When NiRuAl3 (Cmmm) is calculated with r2SCAN+rVV10, the calculated band-gap energy is 0.00 eV.
When Co6 Ta1 W1 (Pmm2, no. 25) (biaxially strained by +1% in the (001) plane) is calculated with HSE06 hybrid DFT, the calculated band-gap energy is 0.00 eV.
When Ca2 Pb2 Sb2 Se1 (I4/mmm, no. 139) is calculated with GLLB-SC, the calculated band-gap energy is 0.68 eV.
We ran HSE06 hybrid DFT on Co1 Ru7 W2 (P3m1, no. 156) (+2.25% [11̄00]/[0001] shear strain) and found that its calculated band-gap energy is 0.00 eV.